Computed values

Calculations on Sr3Al3N5 (10-1) (P-1) with band alignment in G0W0 (on r2SCAN's bands) (remark: about 0.7 eV more on a face of like energy) yield an ionisation energy by G0W0 at the most stable face of 3.47 eV and an electron affinity by G0W0 of -0.33 eV.